Simulation summary

With LAK + Landauer transport, we obtain for N at the Σ9 (114)[1-10] symmetric tilt grain boundary in bcc W (interstitial segregant, 2.35 atoms/nm² of boundary) (remark: the same calculation in r2SCAN missed its lab check on pure metals' clean boundaries; the functionals differ widely on the added resistance; may not be converged) an excess specific resistance relative to the clean boundary of 0.12 fΩ m², an AR of 1.66 fΩ m², a mean reflection coefficient for electrons of 56.0 % and a conductance per area from the Landauer formula of 0.3369 ×10¹⁵ S/m².
With r2SCAN, we obtain for a Ga atom (bonded to 4 O; to 5 O without the defect; 3.20 Å from the defect) at interstitial H (charge -1; as H on metal; nearest metals Zn at 1.6 Å, Zn at 1.8 Å, Ga at 3.1 Å, Ga at 3.2 Å and Zn at 3.3 Å) in amorphous gallium-zinc oxide (1:1 Ga:Zn) (remark: not checked against measurements; a learned potential made the glass; usually not the lowest form at this charge; without the cell's charged background, about 0.2 eV higher per unit of positive charge; with the core hole its sign may differ) an initial-state Ga 1s core-level binding energy shift relative to the Ga average in the defect-free film of -0.12 eV and an initial-state Ga 1s core-level binding energy shift relative to the same atom in the defect-free structure of -0.28 eV.
With HSE06 + one-dimensional multiphonon theory, we obtain for a vacant Y site in bixbyite Y2O3 (Y site with 6 O ligands, mean bond length 2.28 Å, net spin moment 0 μB when the charge is -1 and 1 μB when it is -2, metastable geometry at charge -1) (remark: one charge is never the lowest (negative U); a lower electronic state was found; one charge would lose its carrier to a band; the host also self-traps holes; other routes probably dominate; such values missed their lab check badly, and real capture can be far faster) a hole trapping cross-section at 300 K, direct multiphonon mechanism, trap charge -2 before capture of 3e-17 cm², a hole trapping cross-section at 150 K, direct multiphonon mechanism, trap charge -2 before capture of 5.5e-20 cm², a hole trapping cross-section at 450 K, direct multiphonon mechanism, trap charge -2 before capture of 2.9e-16 cm², a direct multiphonon hole capture coefficient at 300 K for the defect in charge state -2 of 2e-10 cm³/s and an apparent activation energy Eσ for hole capture at charge -2, from the cross-section near 300 K of 0.18 eV.
Calculations on the wet-etch step in which aqueous OH⁻ breaks the Si-Ge bond of the SiGe cluster model Si(GeH3)(OH)2-GeH3 (1 extra explicit H2O, 1 M etchant, associative mechanism) with PBE0-D3(BJ)/SMD//B3LYP-D4 (remark: this method missed its lab check; with so few waters the separated reactants lie too high, so the etchant seems too reactive) yield a ΔG(separated reactants → reactant complex) at 25 °C of -32.5 kJ/mol, a Gibbs free energy of the first transition state (Si-O bond formation and 2 H transfers) relative to the separated reactants at 25 °C of 24.9 kJ/mol, a G(first intermediate, adduct) − G(separated reactants) at 25 °C of -25.8 kJ/mol, a G(TS2) − G(separated reactants) for the Si–Ge bond-breaking step at 25 °C of -23.6 kJ/mol, a second-intermediate free energy referenced to the free reactants (bond broken, entering group bonded to the centre, 25 °C) of -67.0 kJ/mol and a G_rel of the 3rd TS (H transfer, T = 25 °C, zero at separated reactants) of -49.8 kJ/mol.
With HSE06, we obtain for C on O's site next to Ca on Hf's site in monoclinic HfO2 [P21/c] (charge -1, spin 1/2, on the O site with 3 Hf at a mean 2.08 Å, about C1 symmetry, nucleus: C with 1 O at 1.47 Å and 2 Hf at 2.14 to 2.22 Å, part of the defect and with the most spin) an isotropic ¹³C hyperfine coupling constant of 80.8 MHz, a ¹³C anisotropic hyperfine parameter b (A∥ = a + 2b) of 64.1 MHz, a Voronoi spin population of the atom of 0.718 electrons, a l = 0 projected spin population in the atom's PAW sphere of 0.023 electrons and a p contribution to the site's PAW-sphere spin magnetisation of 0.345 electrons.
Calculations on H interstitial in amorphous SnO2 (structure 6, 156 atoms per cell, EF = EC, μ = ½E(H2)) with DD-PBE0 (remark: a learned potential made the glass; not checked against measurements) yield a site-minimum formation energy, charge +1 of -1.63 eV, a most-stable-site formation energy (charge -1, only hydridic H counted at -1) of 0.10 eV and a lowest formation energy over all sites for a hydroxyl next to two trapped electrons at charge -1 of -1.19 eV.
Calculations on atomic O adsorbed on Ru(10-15) precovered with 1.2 dmbd per nm² (1.69 nm² cell, dmbd: 2,3-dimethylbutadiene) with RPBE//rev-vdW-DF2 (remark: the same calculation in rev-vdW-DF2 missed its lab check on clean surfaces; the clean surface's cell may differ in width) yield an adsorption energy relative to that on the clean surface (positive = destabilized) of -0.08 eV.
With r2SCAN+rVV10 on rescaled r2SCAN geometries, we obtain for the Cl–vacancy complex in Ag [Fm-3m, no. 225] (exposed to Cl2 gas at 1 bar, equilibrium vacancy population, compound formation suppressed) (remark: not checked against measurements) a base-10 logarithm of the solid solubility of chlorine at 400 °C in atoms per matrix atom of -2.6 and a base-10 logarithm of the solid solubility of chlorine at 800 °C in atoms per matrix atom of -2.9.
With r2SCAN-D4/SMD//B3LYP-D4, we obtain for the aqueous oxidation of the Ga-P bond of Ga(OH)2(H2O)-PH2 (a cluster model of GaP) by H2O2 (2 further explicit waters, etchant at 1 mol/L, multistep oxidation) (remark: this method missed its lab check; includes the metal's uptake of water; the metal may hold too few waters) a ΔG(separated reactants → reactant complex) at 25 °C of -14.6 kJ/mol, a Gibbs free energy of the first transition state (Ga-O bond formation and 2 H transfers) relative to the separated reactants at 25 °C of 22.1 kJ/mol, a ΔG(INT1) at 25 °C relative to separated reactants (scissile bond intact, incoming non-water ligand coordinated to the metal) of -9.4 kJ/mol, a TS2 free energy vs. free reactants (2 H transfers, 25 °C) of 42.5 kJ/mol, a relative free energy of the bond-intact second intermediate bearing a new non-aqua ligand on the metal (25 °C, sum of isolated reactants set to zero) of 5.0 kJ/mol and a third-transition-state Gibbs energy measured from the separated reactants, for formation of the P-O bond, breaking of the Ga-P and O-O bonds and transfer of H, 25 °C of 29.5 kJ/mol.
With LAK with a full core hole on r2SCAN geometries, we obtain for an O atom (neighbours Ga at 1.97 Å (which has 4 O), Ga at 1.99 Å (4 O), Zn at 2.11 Å (4 O), In at 2.30 Å (6 O); 2.21 Å from the defect) at an O vacancy (charge +2; the missing O was bonded to 1 In, 1 Ga and 1 Zn; nearest metals Ga at 2.1 Å, Zn at 2.1 Å, In at 2.3 Å, In at 3.7 Å and In at 3.8 Å) in a-In–Ga–Zn–O with cation ratio In:Ga:Zn = 2:1:1 (1 eV broadening, energies calibrated against the measured ZnO peak) (remark: not checked against measurements; a learned potential made the glass) a σ_peak (O K-edge absorption, 1st of 3 peaks) of 1.44 Mb, a peak absorption cross section at the oxygen K edge (2nd peak out of 3) of 0.55 Mb and an O K-edge absorption cross section at the 3rd of 3 peaks of 0.47 Mb.
Calculations on Si-doped layered hexagonal Al0.75Sc0.25N with charge-compensating cation vacancies (Si on 6.25%, vacancies on 2.08% of cation sites), layers held flat (+1% biaxial strain relative to the wurtzite phase's (0001) plane, one Al32Sc12Si3N48 SQS cell) with r2SCAN+rVV10 yield a mean Bader charge on Al atoms of 2.52 e, a mean Bader charge on Sc atoms of 1.86 e, a mean Bader charge on Si atoms of 3.15 e and a mean Bader charge on N atoms of -2.34 e.
With rev-vdW-DF2, we obtain for the reaction of adsorbed Al(CH3)2 with adsorbed CuI to form adsorbed Al(CH3)2I and an adsorbed copper atom on Al/Cu-terminated θ-CuAl2(101) a breaking Cu-I bond distance at the TS of 3.28 Å, an Al-I separation at the saddle point for the nascent bond of 2.80 Å, a modulus of the imaginary harmonic frequency of the transition structure on a rigid slab of 17 cm⁻¹, a total net Bader charge of the adsorbed species in the TS geometry of -1.00 e and a zero-point energy correction to the forward activation energy of 0.01 eV.